First-principles data

## Cu<sub>2</sub>HfSSe<sub>2</sub> in C2/m
r²SCAN results
energy of formation: -0.9 eV/atom

## RhNi3Al4 in P4/mmm
SevenNet-0 (machine-learned potential) results
lowest optical phonon at the zone centre (negative if imaginary): 89.34 cm⁻¹

## Zr<sub>2</sub>CoNiSb<sub>2</sub> in P-4m2
PBEsol results
elastic constant C33: 268.1 GPa
elastic constant C44: 66.07 GPa
Poisson's ratio (Hill average): 0.275
longitudinal speed of sound in a polycrystal: 5.466 km/s
transverse speed of sound in a polycrystal: 3.046 km/s
elastic Debye temperature: 382.6 K

## MnN in I4/mmm, +1% biaxial strain in the (100) plane
PBEsol+DMFT results
largest lasting moment of a d shell in the paramagnet: 3.389 μB
largest instantaneous moment of a d shell: 3.623 μB